Calculated properties

- monoclinic Ca₂ZrWO₆ in P2₁/c: r2SCAN+U mean Bader charge (Ca) 1.60 e, mean Bader charge (Zr) 2.62 e, mean Bader charge (W) 2.49 e, mean Bader charge (O) -1.39 e
- tetragonal Tl₂CdSe₄ in I4̄: r2SCAN+rVV10 mean Bader charge (Tl) 0.72 e, mean Bader charge (Cd) 0.76 e, mean Bader charge (Se) -0.55 e